Calculations on monoclinic C7H7ClCuN (P21/c) with DFT-r2SCAN yield an E_g (r2SCAN, no SOC) of 2.27 eV.
Calculations on alpha-NaFeO2-type SrHfN2 with DFT-r2SCAN yield an E_g (r2SCAN, no SOC) of 0.63 eV.
With DFT-r2SCAN, we obtain for tetragonal Ta4Co5Sb5 (I-4) an E_g (r2SCAN, no SOC) of 1.24 eV.
Calculations on KNa2Tl3Cl6 (C2/m) with DFT-r2SCAN yield an E_g (r2SCAN, no SOC) of 3.59 eV.
With DFT-r2SCAN, we obtain for monoclinic tetraphosphorus hexasulfide (P21/m) an E_g (r2SCAN, no SOC) of 2.26 eV.
With DFT-r2SCAN, we obtain for K3NaAg2As2 (Pm) an E_g (r2SCAN, no SOC) of 1.28 eV.
Calculations on monoclinic MgAu2F12 (C2/c) with DFT-r2SCAN yield an E_g (r2SCAN, no SOC) of 2.46 eV.
Calculations on SrZn2AsN (Cmcm) with DFT-r2SCAN yield an E_g (r2SCAN, no SOC) of 0.29 eV.
Calculations on NaSrAlF6 (Pna21) with DFT-r2SCAN yield an E_g (r2SCAN, no SOC) of 8.19 eV.
Calculations on orthorhombic Lu2GeO5 (Pnma) with DFT-r2SCAN yield an E_g (r2SCAN, no SOC) of 4.04 eV.
With DFT-r2SCAN, we obtain for rhombohedral Bi2Sb2Te3Se3 (R3m) an E_g (r2SCAN, no SOC) of 0.41 eV.
With DFT-r2SCAN, we obtain for monoclinic K(UO2)2(C2O4)2(OH)·2H2O (P21/m) an E_g (r2SCAN, no SOC) of 2.52 eV.
Calculations on orthorhombic SrCaZnSbAs (Cmc21) with DFT-r2SCAN yield an E_g (r2SCAN, no SOC) of 0.76 eV.
Calculations on K2AuH5 (I4mm) with DFT-r2SCAN yield an E_g (r2SCAN, no SOC) of 1.90 eV.
Calculations on Ba6Te5Se (C2/m) with DFT-r2SCAN yield an E_g (r2SCAN, no SOC) of 1.99 eV.
Calculations on cubic Sr3AsCl3 (Pm-3m) with DFT-r2SCAN yield an E_g (r2SCAN, no SOC) of 1.96 eV.